Calculated properties

transition-state theory on r2SCAN+rVV10 run on amorphous HfO2 with 6.7 OH per nm², reaction O-H* + HfCl4 → O-HfCl3* + HCl at a full inhibitor layer of 1,2-ethanedithiol (bound by ethanedithiol + OH* → C2H5S2* + H2O; 3.3 per nm²), less one molecule per cell,, 1.19 nm² cell, gas at 10 Pa (remark: not checked against measurements; an unconfirmed saddle; one patch of a glass that a learned potential made; with estimated vibrations) finished: activation energy for reaction out of the adsorbed state from the Arrhenius equation at 250 °C = 0.95 eV, log10 of the prefactor of the reaction from the adsorbed state in s⁻¹ at 250 °C = 13.1, log10(k/s⁻¹) from the adsorbed state at 250 °C = 4.0, log10 of the reaction probability at 250 °C = -1.2
transition-state theory on optB88-vdW//r2SCAN+rVV10 run on TiN (100), bare, reaction RuCpEt(CO)2 → Ru(C5H5)(CO)2* + Et* (RuCpEt(CO)2 = dicarbonyl(cyclopentadienyl)(ethyl)ruthenium) at a full inhibitor layer of bis(dimethylamino)dimethylsilane (bound by SiMe2(NMe2)2 → SiC4H12N* + C2H6N*; 1.1 per nm²), less one molecule per cell,, 1.78 nm² surface unit cell, gas-phase pressure of 10 Pa (remark: not checked against measurements; its electronic state is in doubt; with estimated vibrations) finished: activation energy for reaction out of the adsorbed state from the Arrhenius equation at 250 °C = 0.80 eV, log10(k/s⁻¹) from the adsorbed state at 250 °C = 7.1, log10 kr (reverse reaction, kr in s⁻¹) at 250 °C = -0.1, log10 of the site-normalised forward rate (s⁻¹) at 250 °C, reverse step neglected = 3.0
transition-state theory on rev-vdW-DF2//r2SCAN+rVV10 run on clean CoSi2(111) surface with Si-Co-Si trilayer termination, reaction MoCl5 → MoCl4* + Cl*, 1.10 nm² surface unit cell, gas-phase pressure of 10 Pa (remark: this method missed its lab check on sticking probabilities; a lower, reacted state exists) finished: activation energy for reaction out of the adsorbed state from the Arrhenius equation at 250 °C = 0.06 eV, log10(k/s⁻¹) from the adsorbed state at 250 °C = 11.9, log10 kr (reverse reaction, kr in s⁻¹) at 250 °C = 10.0, log10 of the site-normalised forward rate (s⁻¹) at 250 °C, reverse step neglected = 4.1
transition-state theory on r2SCAN+rVV10 run on Cu(111) (clean surface), reaction Ru(chd)(CO)3 → Ru(chd)(CO)2* + CO* (Ru(chd)(CO)3 = tricarbonyl(1,3-cyclohexadiene)ruthenium) at a full inhibitor layer of acetic acid (bound by AcOH → C2H3O2* + ½ H2; 6.7 per nm²), less one molecule per cell,, 1.48 nm² surface unit cell, gas-phase pressure of 10 Pa (remark: not checked against measurements; an unconfirmed saddle; with estimated vibrations) finished: activation energy for reaction out of the adsorbed state from the Arrhenius equation at 250 °C = 1.62 eV, log10 of the prefactor of the reaction from the adsorbed state in s⁻¹ at 250 °C = 12.5, log10(k/s⁻¹) from the adsorbed state at 250 °C = -3.1, log10 kr (reverse reaction, kr in s⁻¹) at 250 °C = 3.9, log10 of the site-normalised forward rate (s⁻¹) at 250 °C, reverse step neglected = -11.6
transition-state theory on HSE06-D3(BJ)//r2SCAN+rVV10 run on Cu2O(100) with 5.6 bridging OH per nm² (a model of copper's native oxide), carrying the product of CoCp(CO)2 → C7H4CoO2* + H* (by C-H scission), reaction Co(CO)2(C5H4)* + H2 → Co(CO)(C5H4)(H2)* + CO (with the co-reactant's H-H bond parted), 1.43 nm² surface unit cell, gas-phase pressure of 10 Pa (remark: not checked against measurements; a higher saddle may lie on the way; a spin crossing wasn't calculated; an approximate top, which may be no true saddle; its electronic state is in doubt; the precursor's own reaction is doubtful; with estimated vibrations) finished: activation energy for reaction out of the adsorbed state from the Arrhenius equation at 250 °C = 1.64 eV, log10(k/s⁻¹) from the adsorbed state at 250 °C = -3.7, log10 kr (reverse reaction, kr in s⁻¹) at 250 °C = 4.6, log10 of the reaction probability at 250 °C = -16.5
transition-state theory on rev-vdW-DF2//r2SCAN+rVV10 run on Mo(110) surface covered by half a monolayer of oxygen on triply coordinated sites in a (2×1) pattern, reaction Ru(EtCp)2 → C14H17Ru* + H* (by C-H scission, on the surface's metal atoms; Ru(EtCp)2 = bis(ethylcyclopentadienyl)ruthenium) at a full inhibitor layer of aniline (bound by aniline → C6H6N* + ½ H2; 3.9 per nm²), 1.82 nm² surface unit cell, gas-phase pressure of 10 Pa (remark: not checked against measurements; with estimated vibrations) finished: activation energy for reaction out of the adsorbed state from the Arrhenius equation at 250 °C = 3.12 eV, log10(k/s⁻¹) from the adsorbed state at 250 °C = -16.5, log10 kr (reverse reaction, kr in s⁻¹) at 250 °C = 9.1, log10 of the reaction probability at 250 °C = -30.0
transition-state theory on r2SCAN+rVV10 run on W(110) (clean surface), reaction Ru(tmm)(CO)3 → C7H5O3Ru* + H* (by C-H scission; Ru(tmm)(CO)3 = tricarbonyl(trimethylenemethane)ruthenium) at a full inhibitor layer of aniline (bound by aniline → C6H6N* + ½ H2; 2.7 per nm²), less one molecule per cell,, 1.48 nm² surface unit cell, gas-phase pressure of 10 Pa (remark: not checked against measurements; with estimated vibrations) finished: activation energy for reaction out of the adsorbed state from the Arrhenius equation at 250 °C = 0.53 eV, log10 of the prefactor of the reaction from the adsorbed state in s⁻¹ at 250 °C = 13.1, log10(k/s⁻¹) from the adsorbed state at 250 °C = 8.0, log10 kr (reverse reaction, kr in s⁻¹) at 250 °C = 5.2, log10 of the reaction probability at 250 °C = 0.0
transition-state theory on optB88-vdW//r2SCAN+rVV10 run on Ru(0001) (clean surface), reaction Ru(EtCp)2 → C14H17Ru* + H* (by C-H scission; Ru(EtCp)2 = bis(ethylcyclopentadienyl)ruthenium) at a full inhibitor layer of FC6H4NH2 (bound by FC6H4NH2 → C6H5NF* + ½ H2; 2.5 per nm²), 1.57 nm² surface unit cell, gas-phase pressure of 10 Pa (remark: not checked against measurements; with estimated vibrations) finished: activation energy for reaction out of the adsorbed state from the Arrhenius equation at 250 °C = 1.10 eV, log10(k/s⁻¹) from the adsorbed state at 250 °C = 2.2, log10 kr (reverse reaction, kr in s⁻¹) at 250 °C = 6.5, log10 of the reaction probability at 250 °C = -7.4
transition-state theory on rev-vdW-DF2//r2SCAN+rVV10 run on amorphous SiO2 with 4.1 OH/nm², reaction [C7H5O2]* + Ru(tmm)(CO)3 → [C7H5O2]Ru(tmm)(CO)2* + CO (Ru(tmm)(CO)3 = tricarbonyl(trimethylenemethane)ruthenium) at a full inhibitor layer of benzoic acid (bound by PhCOOH + OH* → C7H5O2* + H2O; 3.4 per nm²), 1.45 nm² surface unit cell, gas-phase pressure of 10 Pa (remark: not checked against measurements; one patch of a glass that a learned potential made; the slab has a lower form; with estimated vibrations) finished: activation energy for reaction out of the adsorbed state from the Arrhenius equation at 250 °C = 1.95 eV, log10(k/s⁻¹) from the adsorbed state at 250 °C = -6.9, log10 kr (reverse reaction, kr in s⁻¹) at 250 °C = 8.5, log10 of the reaction probability at 250 °C = -20.7
transition-state theory on rev-vdW-DF2//r2SCAN+rVV10 run on disordered RuO2 layer on Ru(0001), with 3.8 OH per nm² (a model of ruthenium's native oxide), reaction MoCl5 → MoCl4* + Cl* at a full inhibitor layer of 3-hexyne (bound by hexyne → C6H10*; 0.6 per nm²), 1.57 nm² cell, gas at 10 Pa (remark: not checked against measurements; from a constrained structure, not a true saddle; its electronic state is in doubt; one patch of a glass that a learned potential made; with estimated vibrations) finished: activation energy for reaction out of the adsorbed state from the Arrhenius equation at 400 °C = 0.08 eV, log10(k/s⁻¹) from the adsorbed state at 400 °C = 12.6, log10 kr (reverse reaction, kr in s⁻¹) at 400 °C = 12.2, log10 of the site-normalised forward rate (s⁻¹) at 400 °C, reverse step neglected = 4.1
transition-state theory on rev-vdW-DF2//r2SCAN+rVV10 run on (0001) surface of wurtzite CoO bearing 5.7 bridging OH groups per square nanometre, representing cobalt native oxide, reaction C6H11O* + H2 → C6H12O + H* at a full inhibitor layer of 3-hexyne (bound by hexyne + H* → C6H11*; 2.8 per nm²), 1.40 nm² surface unit cell, gas-phase pressure of 10 Pa (remark: r2SCAN+rVV10 missed its lab check on layers' densities and losses; this method nearly closes the oxide's gap) finished: activation energy for reaction out of the adsorbed state from the Arrhenius equation at 250 °C = 0.93 eV, log10(k/s⁻¹) from the adsorbed state at 250 °C = -0.5, log10 kr (reverse reaction, kr in s⁻¹) at 250 °C = 12.9, log10 of the reaction probability at 250 °C = -12.0
transition-state theory on rev-vdW-DF2//r2SCAN+rVV10 run on bare NiSi(010), in the setting Pnma, whose b is the shortest axis, reaction [C4H9S]* + MoCl5 → Cl* + [C4H9S]MoCl4 at a full inhibitor layer of butanethiol (bound by BuSH → C4H9S* + H*; 4.4 per nm²), 1.13 nm² cell, gas at 10 Pa (remark: not checked against measurements; each molecule is taken to wait as the bound ion; from a constrained structure, not a true saddle; the adsorbed precursor is ionized, so this holds only at about one per cell; the products lie above the transition state; the slab has a lower form; with estimated vibrations) finished: activation energy for reaction out of the adsorbed state from the Arrhenius equation at 400 °C = 1.35 eV, log10(k/s⁻¹) from the adsorbed state at 400 °C = 2.4
transition-state theory on optB88-vdW//r2SCAN+rVV10 run on hydroxylated wurtzite ZnO(0001), with 5.6 bridging OH per nm², reaction [C6H6N]* + MoCl5 → Cl* + [C6H6N]MoCl4 at a full inhibitor layer of aniline (bound by aniline + OH* → C6H6N* + H2O; 4.9 per nm²), less one molecule per cell,, 1.44 nm² cell, gas at 10 Pa (remark: not checked against measurements; from a constrained structure, not a true saddle; the adsorbed precursor is ionized, so this holds only at about one per cell; the polar slab has an unscreened field; the reference layer relaxed to a lower form; with estimated vibrations) finished: activation energy for reaction out of the adsorbed state from the Arrhenius equation at 400 °C = 1.72 eV, log10(k/s⁻¹) from the adsorbed state at 400 °C = -0.8
transition-state theory on optB88-vdW//r2SCAN+rVV10 run on amorphous InGaZnO4 with 6.9 OH/nm², reaction Ru(dmbd)(CO)3 → RuC9H10O3* (in which its C bonds to the surface's O; Ru(dmbd)(CO)3 = tricarbonyl(2,3-dimethylbutadiene)ruthenium), 1.16 nm² surface unit cell, gas-phase pressure of 10 Pa (remark: r2SCAN+rVV10 missed its lab check on sticking probabilities; one patch of a glass that a learned potential made; the slab has a lower form; with estimated vibrations) finished: activation energy for reaction out of the adsorbed state from the Arrhenius equation at 250 °C = 0.93 eV, log10(k/s⁻¹) from the adsorbed state at 250 °C = 2.7, log10 kr (reverse reaction, kr in s⁻¹) at 250 °C = 7.0, log10 of the site-normalised forward rate (s⁻¹) at 250 °C, reverse step neglected = -2.5
transition-state theory on HSE06-D3(BJ)//r2SCAN+rVV10 run on a-Si3N4 with 4.3 F/nm² and 4.3 NH/nm², reaction N-H* + Hf(OtBu)4 → N-Hf(OtBu)3* + tBuOH (Hf(OtBu)4 = tetrakis(tert-butoxo)hafnium), 1.16 nm² surface unit cell, gas-phase pressure of 10 Pa (remark: r2SCAN+rVV10 missed its lab check on sticking probabilities; crowded by its periodic images; its edge-sharing tetrahedra may be unusually reactive; one patch of a glass that a learned potential made; the slab has a lower form) finished: activation energy for reaction out of the adsorbed state from the Arrhenius equation at 250 °C = 0.64 eV, log10(k/s⁻¹) from the adsorbed state at 250 °C = 5.2, log10 kr (reverse reaction, kr in s⁻¹) at 250 °C = 5.8, log10 of the reaction probability at 250 °C = -3.2